Computed values

Task: estimate the r2SCAN+rVV10 result for a 5-atom W cluster on bare Si(100), with buckled dimers (p(2×2)) (lowest heaped or upright form) (remark: an atom lies within the surface).
Answer: minimum W-W interatomic distance in the cluster 2.43 Å, shortest distance to a surface Si atom 2.47 Å, Σq_Bader over the cluster atoms 1.22 e, total Hirshfeld spin moment of the cluster 0.3 μ_B and cluster adhesion energy referenced to the unrelaxed gas-phase cluster in its supported shape (positive means bound) 14.25 eV

Q: What does r2SCAN+rVV10 give for a 5-atom W cluster on bare monoclinic HfO2(-111) (lowest heaped or upright form)?
A: The minimum W-W interatomic distance in the cluster is 2.33 Å, the shortest distance to a surface O atom is 2.04 Å, the Σq_Bader over the cluster atoms is 0.66 e, the total Hirshfeld spin moment of the cluster is 0.0 μ_B and the cluster adhesion energy referenced to the unrelaxed gas-phase cluster in its supported shape (positive means bound) is 7.83 eV.

Q: What does r2SCAN+rVV10 give for tungsten cluster (2 atoms) on SiO2 (α-cristobalite, (101) surface, 4.9 NH2 per nm²) (lowest-energy flat-lying configuration) (remark: the surface is metastable, as it has a lower form; the flat form isn't level)?
A: The minimum W-W interatomic distance in the cluster is 2.12 Å, the shortest distance to a surface N atom is 2.23 Å, the Σq_Bader over the cluster atoms is 0.05 e, the total Hirshfeld spin moment of the cluster is 0.1 μ_B and the cluster adhesion energy referenced to the unrelaxed gas-phase cluster in its supported shape (positive means bound) is 1.89 eV.

Task: estimate the r2SCAN+rVV10 result for W_3 cluster on the clean GaN(10-10) surface (most favorable stacked or standing-up configuration).
Answer: minimum W-W interatomic distance in the cluster 2.30 Å, shortest distance to a surface N atom 2.10 Å, Σq_Bader over the cluster atoms 0.98 e, total Hirshfeld spin moment of the cluster 0.0 μ_B and cluster adhesion energy referenced to the unrelaxed gas-phase cluster in its supported shape (positive means bound) 6.75 eV